Computed values

With r2SCAN meta-GGA, we obtain for Sc2ZrIn (Pmm2) a density of states within about 0.2 eV of the Fermi energy of 0.741 states/eV per atom, a mean magnitude of the group velocity on the Fermi surface of 2.654 10⁵ m/s, a polarization-averaged intraband plasma energy of 2.793 eV and an orientation-averaged ρλ product of 21.53 10⁻¹⁶ Ω m².
With LC-ωPBE+SOC, we obtain for ordered In0.75Ga0.25Sb0.25As0.75 (R3m) a calculated energy band gap of 4.73 eV.
Calculations on HfZrS4 (P-3m1) with PBEsol on HSE06 bands + SOC yield a basal-plane μp at 300 K of 10.12 cm2/V·s, a 300 K hole mobility along the crystallographic c axis of 52.75 cm2/V·s, an average hole mobility in the strained plane at 300 K of 10.12 cm2/V·s and a hole drift mobility perpendicular to the plane of strain (T = 300 K) of 52.75 cm2/V·s.
Calculations on FeCo3Pt2 (P2/m) with PET-OMat-S (machine-learned potential) yield a VRH shear modulus G of 86.75 GPa, a modulus of elasticity (Hill average) of 212.1 GPa, a Poisson's ratio from the Hill-averaged bulk and shear moduli of 0.222, a polycrystalline longitudinal sound velocity of 4.243 km/s, a vt (polycrystal) of 2.536 km/s and a θD from elastic constants of 357.4 K.
Calculations on MgZrZn2 (P4/mmm) with DFT (PBEsol) yield an elastic stiffness c13 of 69.55 GPa, an elastic stiffness c33 of 96.26 GPa, an elastic stiffness c44 of 79.36 GPa, a polarization-averaged intraband plasma energy of 4.988 eV, a Drude ħω_p (ab-plane component) of 5.241 eV and a free-carrier plasma energy in the c direction of 4.438 eV.
Calculations on PdPt7Ge2 (Cm) with r2SCAN meta-GGA yield a mean interatomic distance between palladium and its 2 nearest neighbouring atoms of 2.490 Å and a mean interatomic distance between platinum and its 2 nearest neighbouring atoms of 2.507 Å.
With r2SCAN+D3(BJ), we obtain for Lu3AgGa2 (P4/mmm) an E_f of -0.53 eV per atom.
Calculations on HfAlSi (P-62m) with r2SCAN+SOC (remark: doubtful: it includes the strain energy of another functional's geometry) yield an E_f of -0.48 eV per atom.